DFT results

| formula | case | theory | remark | result |
|---|---|---|---|---|
| Si-N bond-breaking reaction in wet etching of silicon nitride by aqueous F⁻ (cluster model Si(OH)3-NH2) | no further explicit waters, etchant at 1 mol/L, associative path | PBE0-D3(BJ)/SMD//B3LYP-D4 | this method missed its lab check; with so few waters the separated reactants lie too high, so the etchant seems too reactive; ωB97M-V's Si-N barriers are far below those from measured etch rates | maximum Gibbs energy rise from the reactants or any minimum to a later transition state at 25 °C 60.6 kJ/mol; common logarithm of the transition-state theory (TST) rate per bond per second in 1 molar etchant at 25 °C 2.2 |
| acidic Si–O hydrolysis (cluster: Si(OH)3-OSiH3, model for: SiO2, etchant: aq. H3O⁺) | 1 M etchant, 3 more waters treated explicitly, associative channel, distinct from the lowest-lying path found | r²SCAN-D4/SMD//B3LYP-D4 | this method missed its lab check; probably too high, as the hydronium must stay beside the bond | maximum Gibbs energy rise from the reactants or any minimum to a later transition state at 25 °C 85.6 kJ/mol |
| the aqueous cleavage of the Si-O bond of Si(OSiH3)2(OCH3)-OSiH3 (a cluster model of SiO2) by acid hydrolysis with H3O⁺ | 3 further explicit waters, etchant at 1 mol/L, an alternative to the lowest path found, associative path | ωB97M-V/SMD//B3LYP-D4 | this method missed its lab check; probably too high, as the hydronium must stay beside the bond | maximum Gibbs energy rise from the reactants or any minimum to a later transition state at 25 °C 95.2 kJ/mol |
| the aqueous cleavage of the Si-N bond of SiF3-N(SiH3)2 (a cluster model of silicon nitride) by HF with H3PO4 | 3 further explicit waters, etchant at 1 mol/L, its parts already together, an alternative to the lowest path found, associative path | r²SCAN-D4/SMD//B3LYP-D4 | this method missed its lab check; ωB97M-V's Si-N barriers are far below those from measured etch rates | maximum Gibbs energy rise from the reactants or any minimum to a later transition state at 25 °C 46.8 kJ/mol |